Calculated properties

| formula | symmetry | system | method | strain energy per atom [meV per atom] | σ (uniaxial, tension positive) [GPa] |
|---|---|---|---|---|---|
| Na2CaOF2 | P4/mmm | +0.5% uniaxial strain along [001] | PBE | 0.170 | 0.636 |
| low cristobalite (O$_{2}$Si) | - | +2% uniaxial strain parallel to [110] | BKS (force field) | 1.015 | 1.246 |